DFT results

amorphous In-Ga-Zn oxide (In:Ga:Zn = 1:3:2), O atom (bonded to 1 Ga and 2 Zn at 1.85 to 1.91 Å), defect-free, quenched sample 6 by HSE06 on r2SCAN geometries (remark: such values missed their lab check; a learned potential made the glass) => oxygen-17 quadrupolar coupling C_Q -3.58 MHz
amorphous In-Ga-Zn oxide (In:Ga:Zn = 2:3:1), Zn atom (bonded to 4 O; 3.03 Å from the defect) at an O vacancy holding one H (charge +1; as H on metal; the missing O was bonded to 2 In and 1 Ga; nearest metals Ga at 1.9 Å, In at 1.9 Å, In at 2.5 Å, Ga at 2.9 Å and Zn at 3.0 Å) by HSE06 on r2SCAN geometries (remark: such values missed their lab check; a learned potential made the glass; the sign means little, as η is near 1) => ⁶⁷Zn quadrupole coupling C_Q (eQV_zz/h) -23.7 MHz
NO on the 2×1 Si(100) surface, each dimer half NH₂- and half H-terminated, with the NH₂ ends all on one side of the row, coverage 0.85 per nm², reacted: its N on 2 Si, inserted into a surface bond, and in the surface 1 Si-Si bond opened by rev-vdW-DF2//r2SCAN+rVV10 (remark: not checked against measurements; other products may be lower) => adsorption energy with surface reaction, referenced to the gas-phase molecule (exothermic negative) -1.78 eV
rhombohedral perovskite lanthanum aluminum oxide, Si dopant on an Al site complexed with a Mg dopant on an Al site, lowest-energy structure taken separately for each charge by HSEsol (remark: rough, as the host's stress is far from linear; the supercell may bias an open shell's anisotropy; not checked against measurements) => strain derivative of the defect formation energy, dE_f/dε, for biaxial tension in the (001) plane, q = +1, EF at the VBM -100 meV/%, dE_f/dε for uniaxial stress ∥ [100] (ε > 0 in tension, q = +1, EF = E_VBM, min. over orientations) -26 meV/%, max. dE_f/dε over orientations (uniaxial stress ∥ [100], tensile ε > 0, q = +1, EF = E_VBM) -10 meV/%
aqueous cleavage of the Ge-Ge bond of Ge(OH)2-Ge on an edge of a ten-atom cage cut from germanium and capped with H, as on a (100) face (a cluster model of germanium) by HF2⁻, explicit solvation by 3 further H2O, 1 mol dm⁻³ etchant, by an associative mechanism by ωB97M-V/SMD//B3LYP-D4 (remark: this method missed its lab check) => G(reactant complex) − G(separated reactants) at 25 °C 17.2 kJ/mol, activation free energy ΔG‡ from the isolated reactants to TS1 at 25 °C (H transfer with formation of the Ge-F bond) 43.8 kJ/mol, Gibbs free energy at 25 °C of adduct intermediate Int1 referenced to the infinitely separated reactants 33.8 kJ/mol, free energy of the second transition state (Ge–Ge bond breaking with hydrogen transfer) with respect to the isolated reactants at 25 °C 101.6 kJ/mol, free energy of intermediate 2, with the bond cleaved and a new group on the centre, relative to the isolated reactants at 25 °C 94.5 kJ/mol, Gibbs free energy change at 25 °C from the separated reactants to the third transition state (2 H transfers) 115.1 kJ/mol
aqueous cleavage of the Ge-Ge bond of Ge(OH)-Ge at a corner of a ten-atom cage cut from germanium and capped with H, as on a (111) face (a cluster model of germanium) by water, pure water, 3 explicit water molecules added, via the associative pathway by ωB97M-V/C-PCM//B3LYP-D4 (remark: this method missed its lab check; ωB97M-V's barriers for Ge and SiGe are far above those from measured etch rates) => overall free-energy barrier ΔG‡ (25 °C, largest climb from the reactants or any earlier minimum) 146.8 kJ/mol, log10(k_Eyring/s⁻¹) per bond at 25 °C in pure water -12.9
m-hafnium dioxide, Lu dopant on a Hf site complexed with a C dopant on an O site, charge 0, spin 1/2, on the O site with 3 Hf at a mean 2.08 Å, about C1 symmetry, nucleus: C with 1 O at 1.47 Å and 2 Hf at 2.14 to 2.22 Å, part of the defect and with the most spin by r2SCAN on HSE06 geometries (remark: in a test radical the isotropic part was over 25% off the all-electron value) => carbon-13 contact hyperfine coupling 153 MHz, ¹³C anisotropic hyperfine parameter b (A∥ = a + 2b) 66.6 MHz
amorphous-phase WO₃, reaction W-O + HBr → W-Br + H-O of one molecule with one W-O bond, site-averaged over 2 representative bonds by r2SCAN+rVV10 (remark: barely checked against measurements; a learned potential made the glass; its cells are open ones, with large voids; probably about 0.2 eV too low, to judge by coupled cluster on molecules; the search is unsure in glasses with a metal; many such bonds gave no path; at some sites the attacked bond doesn't fully break) => transition-state energy relative to the gas-phase molecule and pristine glass 0.37 eV
wurtzite gallium(III) nitride (P6₃mc), Li interstitial defect complexed with a Ca dopant on a Ga site, lowest-energy structure taken separately for each charge by r2SCAN (remark: not checked against measurements) => lowest principal value of the defect elastic dipole, q = +1, Fermi energy at the valence-band maximum (expansion positive) 12.5 eV, median eigenvalue of Pij for q = +1 and EF = Ev (positive = lattice expansion) 19.6 eV, largest principal value of the elastic dipole tensor in charge state +1 with the Fermi level at the VBM (positive for lattice expansion) 22.1 eV
an adlayer of CO on Ir(100), 1.19 nm² cell by r2SCAN+rVV10//rev-vdW-DF2 => average chemisorption or physisorption energy per adsorbate at 13.4 per nm², negative if bound -2.17 eV
zirconium monocarbide (ZrC) (Fm3̄m), Cr diffusing interstitially by r2SCAN => Bader charge of Cr in the lowest-energy configuration 0.93 e, magnetic moment of Cr in the lowest-energy state 0 Bohr magnetons, relaxation volume Ω_rel of the lowest-energy state 19.6 Å³, shortest Cr-C distance in the lowest-energy state 1.90 angstrom, shortest Cr-Zr distance in the lowest-energy state 2.42 angstrom
the reactant complex of the gas-phase abstraction Al(CH3CH(CH3)O)(CH3)2 + NH2 → Al(CH3C(CH3)O)(CH3)2 + NH3, doublet by PBE0-D3(BJ)//ωB97X-D3(BJ) (remark: not checked against measurements) => enthalpy at 298 K with respect to the infinitely separated reactants -121.5 kJ/mol
amorphous Ga-Zn oxide (Ga:Zn = 1:5), Zn atom (bonded to 5 O; 3.92 Å from the defect) at an O vacancy holding two H (charge 0; as two H on metals; the missing O was bonded to 1 Ga and 3 Zn; nearest metals Ga at 1.6 Å, Zn at 2.1 Å, Zn at 2.2 Å, Zn at 3.0 Å and Zn at 3.5 Å) by LAK on r2SCAN geometries (remark: such values missed their lab check; a learned potential made the glass; includes a lasting rearrangement of the glass) => ⁶⁷Zn quadrupole coupling C_Q (eQV_zz/h) -21.0 MHz
4H-SiC/SiO₂ heterostructure formed on the polar faces, Si atom (bonded to 3 O at 1.60 to 1.66 Å and 1 C at 2.03 Å; 1.2 Å from the defect's centre; 1.1 Å into the amorphous SiO2 from the interface at the C face (000-1) of 4H-SiC) at an O vacancy (charge 0; 0.7 Å into the amorphous SiO2 from the interface at the C face (000-1) of 4H-SiC) in a stack by HSE06 ΔSCF (remark: atoms' shifts narrowly missed their lab check; one small model of the interface; the frozen core made Si's shifts 12% too large in test molecules; includes this model's interface dipole) => Si 2p BE shift (reference: mean peak position inside defect-free 4H-SiC) 1.97 eV
amorphous SiO₂ surface with 4.1 OH groups per nm², band of the Si-O stretch of OH bonded to Si (mixed with the bend of OH bonded to Si; motion of the slab's own bonds; the highest in wavenumber of 3 such; one mode per cell) at the reacting site after the step (O)2Hf(NEtMe)2* + H2O → (O)2Hf(NEtMe)(OH)* + HNEtMe (earlier: Hf(NEtMe)4 binds at O-H and loses NEtMe as HNEtMe, then the grafted group loses NEtMe as HNEtMe to another O-H), cell area 1.5 nm² by r2SCAN+rVV10 (remark: such values missed their lab check in r2SCAN+rVV10; one small patch, and a learned potential made the glass; the product may have lower forms) => harm. freq. 1052 cm^-1
amorphous Si3N4 with 4.3 F and 4.3 NH per nm², C atom (bonded to 3 H and N; one of 8 alike) of intact adsorbed Hf(NMe2)4, coverage 0.86 per nm² by HSE06 ΔSCF on r2SCAN+rVV10 geometries (remark: not checked against measurements; one small patch, and a learned potential made the glass; the surface is metastable, as it has a lower form) => C 1s CLS referenced to C bonded to 3 H and N in free Hf(NMe2)4, average of 8 like atoms -0.12 eV
h-boron nitride, B vacancy defect complexed with a N-on-B antisite defect, at the measured lattice, charge +1, spin 1, about C2v symmetry, nucleus: N with 2 N at 1.36 to 1.39 Å, part of the defect and with the most spin, mean of 2 alike by HSE06 => net p-electron spin within the atom's projector augmented-wave sphere 0.443 electrons
tungsten on the hafnium site near the a-HfO₂/1L-WS₂ interface, interface 1, depth 5.7 Å into a-HfO₂, 6 oxygen neighbors by HISS (remark: one site in one model; shallow levels aren't counted) => stable charge state with the Fermi level at the VBM of monolayer WS₂ 2 e, energetically favored charge state for a Fermi energy at the bottom of the conduction band of single-layer WS₂ 1 e
isolated Co adatom on Al(111) under 1.5% biaxial tensile strain by RPBE (remark: the same calculation in r2SCAN+rVV10 missed its lab check on metal adatoms; the adatom is metastable, as it's lower once it enters or rearranges the surface; functionals disagree on its spin) => E_ads (vs. isolated atom, negative = bound) -3.373 eV
gaseous LaH(NEtMe)2, name: bis(ethylmethylamido)hydridolanthanum by ωB97M-V//ωB97X-D3(BJ) => lanthanum 6s content of the orbital containing the added electron in the relaxed negative ion 40 %, lanthanum 5d content of the orbital containing the added electron in the relaxed negative ion 24 %, fraction of the excess-electron orbital not spanned by the occupied free-atom shells at the anion equilibrium geometry 31 %, √⟨r²⟩ of the excess-electron orbital at the anion's equilibrium structure 3.1 angstrom
reaction Hf(CH3O)(MeCp)2(CH3)* → Hf(cyclo[C(CH2)CHCHCHCH])(CH3O)(MeCp)(CH3)* + H* on Hf/N-terminated HfN(100) by RPBE//rev-vdW-DF2 (remark: this method puts whole depositions too far uphill; an adsorbate's ring lies on the surface, and has nearly left its metal) => reaction energy with each species adsorbed separately -0.70 eV
amorphous indium gallium zinc oxide with an atomic ratio of In:Ga:Zn = 2:1:3, In atom (bonded to 5 O; 3.76 Å from the defect) at interstitial H (charge -1; as H on metal; nearest metals Zn at 1.5 Å, Zn at 1.8 Å, Zn at 1.9 Å, Zn at 2.9 Å and Zn at 3.4 Å) by HSE06 on r2SCAN geometries (remark: such values missed their lab check, which had only other elements; a learned potential made the glass; usually not the lowest form at this charge; includes a lasting rearrangement of the glass; the sign means little, as η is near 1) => QCC C_Q for In-115 -310 MHz
interstitial oxygen close to the interface between Al₂O₃ and GaN(0001), 2.9 Å into amorphous Al₂O₃ from interface 2 (N face, (0001̄), of GaN against Al₂O₃), bonded to 2 Al + 1 O at charge 0 and to 4 Al at charge -2 by HSE06 (remark: one site in one model; its depth differs with its charge) => M_tot (spin) for charge state -1 1 Bohr magnetons, nearest-neighbor distance of the O atom, to Al, charge state -1 1.904 angstrom, intrinsic atomic orbital charge, O atom, q = -1 -0.52 e, Hirshfeld spin moment of the O atom carrying the most spin, charge state -1 0.69 Bohr magnetons
amorphous indium gallium zinc oxide with an atomic ratio of In:Ga:Zn = 2:1:1, Ga atom (neighbours O at 1.86, 1.87, 1.95, 1.95 and 1.97 Å; nearest metal In at 2.95 Å; 5.31 Å from the defect) at an O vacancy with one H 2.4 Å away (charge 0; as H on metal; the missing O was bonded to 1 In and 2 Ga; the metals nearest to the vacant site are In at 1.8 Å, In at 2.4 Å, Ga at 2.6 Å, Zn at 3.0 Å and Ga at 3.5 Å) by r2SCAN (remark: a learned potential made the glass; this form is never the stable one in HSE06) => s-projected atomic spin population (PAW sphere) 0.001 electrons, α minus β p-electron population in the atom's PAW sphere 0.001 electrons, d spin density integrated over the atom's PAW sphere 0.001 electrons